Computed values

Mn5FeSn2 (space group Amm2), at 15 GPa by DFT-PBE → net magnetization 1.17 μB/atom
Co1 Cu3 (space group Cmmm), -1.5% equibiaxial strain in (001) by DFT-PBEsol → net magnetization 0.32 μB/atom